DFT results

Calculations on a substitutional Na impurity at the Si site (NaSi) in fluorite-type CoSi2 [#225] (1 in 16) with HSEsol yield an electronic density of states near the Fermi level (within about 0.4 eV) of 0.295 states/eV per atom.
With r2SCAN+SOC, we obtain for a substitutional Br impurity at the P site (BrP) (next to 3 Hf and 3 Zr) in Zr3HfSb2P2 [#156] (1 in 8) (remark: doubtful: it includes the strain energy of another functional's geometry) a substitutional energy of 2.78 eV.
With HSE06, we obtain for Au5Pd3 [#65] (remark: doubtful: it includes the strain energy of another functional's geometry) an E_form of -0.12 eV/atom.
With HISS, we obtain for Nb2Se3 [#156] an electronic density of states near the Fermi level (within about 0.2 eV) of 0.345 states/eV per atom.
With PBEsol, we obtain for Ru2W [#141] a lowest q = 0 optical phonon frequency ν_opt (minus sign if imaginary) of 67.51 cm^-1.
With PBEsol, we obtain for a substitutional N impurity at the O site (NO) in AgSO4 [#82] (1 in 16) a substitutional energy of 3.31 eV.
Calculations on Fe7Mn [#139] with r2SCAN (remark: doubtful) yield an E_form of 0.06 eV/atom.
Calculations on the (0001) facet of Ru2Mo [#194] (19.6 Å film) with rMS-RPBEl yield a workfunction of 4.42 eV.
Calculations on a substitutional In impurity at the vanadium site (In_V) in VHf2Te6 [#2] (1 in 4) with MS-PBEl yield an electronic density of states near the Fermi level (within about 0.4 eV) of 0.382 states/eV per atom, a spin polarization around the Fermi energy of 28.30 %, a total spin magnetic moment of the cell of 5.104 μ_B and a largest atomic spin magnetic moment of 1.855 μ_B.
Calculations on the (001) facet of RuAsTe [#14] (11.7 Å film) with LDA (remark: doubtful) yield a workfunction of 4.87 eV.
With BEEF-vdW, we obtain for a substitutional Ge impurity at the As site (GeAs) in ZrBaAs2O8 [#12] (1 in 8) (remark: doubtful: it includes the strain energy of another functional's geometry) a substitutional energy of 0.79 eV.
With r2SCAN+rVV10, we obtain for the (101) facet of SnCoTi4 [#124] (6.0 Å film) a workfunction of 4.07 eV.
Calculations on the (010) facet of BiLa6Se5 [#12] (6.5 Å film) with HSE06 yield a calculated electronic band gap of 0.00 eV.
In experiments on Co (β (HCP), P63/mmc), the mean surface energy is 2.1 J/m². Calculations on the (0001) facet of hcp Co [#194] (6.0 Å film) with LDA (VWN) (remark: doubtful: it includes the strain energy of another functional's geometry) yield a surface energy per unit area of 2.83 J m⁻².
With r2SCAN, we obtain for a substitutional Pb impurity at the Sn site (PbSn) in C15b Laves phase SnCu4Mg (1 in 4) a lattice parameter a of 7.011 angstrom, an average distance from the dopant site to its 16 nearest neighbors of 2.963 angstrom and a lattice volume change on a per-atom basis of 0.896 %.
Calculations on Hg3Cd2STe4 [#8] with optPBE-vdW (remark: doubtful: it includes the strain energy of another functional's geometry) yield an E_form of -0.22 eV/atom.
Calculations on the (100) facet of BiAuMgTe3 [#11] (8.4 Å film) with HSE12s (remark: doubtful: the smearing may have much effect on the result) yield an electronic density of states near the Fermi level (within about 0.2 eV) of 0.111 states/eV per atom.
With HSE06, we obtain for the (100) facet of AlB5N6 [#5] (7.9 Å film) a calculated electronic band gap of 3.49 eV.
In experiments on LiF (Fm-3m), the band gap is 13.6 eV (NaCl structure). With HSE06@PBE, we obtain for griceite (LiF) a calculated largest E_g near the Fermi energy of 11.64 eV and a calculated energy gap between occupied and unoccupied states of 11.64 eV.
Calculations on Ti2ZrAl4O12 [#148] with rigid-ion Morse (force field) yield a volume of 9.7 Å^3/atom.
Calculations on the (110) facet of MgCa2Sr2 [#139] (8.8 Å film) with r2SCAN yield an average nearest-neighbour interatomic distance of 3.646 angstrom, a distance between the top and bottom atomic planes of the slab of 5.982 angstrom and a shortest interatomic distance of 3.497 angstrom.
In experiments on CdI2 (hexagonal), the formation enthalpy is -203.3 kJ/mol (298 K). Calculations on CdI2 [#164] with PBEsol+D3(BJ) (remark: doubtful: it includes the strain energy of another functional's geometry) yield an E_form of -0.91 eV/atom.
Calculations on a substitutional Ga impurity at the Al site (GaAl) in AlCu4Sc [#216] (1 in 4) with r2SCAN yield a lattice parameter a of 6.890 angstrom, an average distance from the dopant site to its 16 nearest neighbors of 2.893 angstrom and a lattice volume change on a per-atom basis of -0.119 %.
With PBEsol+SOC, we obtain for the (101) facet of InPu [#123] (10.5 Å film) (remark: doubtful: the cells may be in different spin or electronic states, so their differences needn't come from the stated change) a surface energy per unit area of 1.03 J m⁻².